Calculated properties

crystal  space group  theory  Co–As nearest-neighbor distance [Å]  Mg–Co nearest-neighbor distance [Å]
Mg2Co3As  R-3m  r²SCAN  2.38  2.78